Calculated properties

With PBEsol, we obtain for the point defect O_C in Ta₂W₃CN₄ (space group #187) (1 in 4) an a-axis lattice constant of 2.895 Å, a c of 14.34 Å, an average of the 6 shortest interatomic distances from the doping site of 2.233 Å and a volumetric strain based on volume per atom of -0.329 %.
Calculations on NbH (space group I4/mmm) with r2SCAN yield an a-axis lattice constant of 3.213 Å and a c of 3.898 Å.
With PBEsol, we obtain for ordered GaP₀.₁₂₅As₀.₇₅Sb₀.₁₂₅ (space group #25) an a-axis lattice constant of 8.057 Å, a b of 8.060 Å and a c of 5.670 Å.
With PBE+D3(BJ), we obtain for Nb substituting for Sn (next to 2 S and 4 Se) in SnSSe (space group C2/m) (8.33% Nb) an a-axis lattice constant of 13.48 Å, a b of 3.753 Å, a c of 6.474 Å, an average of the 6 shortest interatomic distances from the doping site of 2.581 Å and a volumetric strain based on volume per atom of -0.203 %.